Simulation summary

Q: What does DD-r²SCAN give for substitutional Cr on the Al site (CrAl) in rhombohedral LaAlO$_3$ [R-3c] (charge-state-specific ground-state geometry) (remark: rough, as the host's stress is far from linear; not checked against measurements)?
A: The pressure coefficient of the (+1/0) charge transition level with respect to the valence band edge is 17 meV/GPa and the pressure coefficient of the (+1/0) transition level relative to the conduction band, as depth below the CBM is -25 meV/GPa.